Calculated properties

am-InGaZnO4, O atom (bonded to 1 In, 1 Ga and 1 Zn; 3.79 Å from the defect) at an O vacancy holding one H (charge +1; as H on metal; the missing O was bonded to 2 In and 1 Ga; nearest metals Ga at 1.9 Å, In at 2.1 Å, In at 2.7 Å, In at 3.5 Å and In at 3.6 Å)
functional: HSE06 on r2SCAN geometries
remark: such values missed their lab check; a learned potential made the glass
¹⁷O NMR quadrupolar coupling parameter C_Q: 5.04 MHz